Computed values

Potassium diffusing by the vacancy mechanism in Ta2C (P-3m1, trigonal) (on the Ta sublattice, in a pair with one Ta vacancy) was studied in r2SCAN, where its transition-state potassium magnetic moment equals 0 μB, its saddle-point relaxation volume equals 5.5 Å3, its shortest K–C separation in the transition-state geometry equals 2.56 angstrom and its shortest K–Ta separation in the transition-state geometry equals 2.79 angstrom.